Calculated properties

GaAlS3 [R3c]
functional: PET-OMAD-S (machine-learned potential)
volume per atom: 17.5 Å³ per atom

Ti6Li2ZnSn3 [C2/m]
functional: DFT-r2SCAN
volume per atom: 17.3 Å³ per atom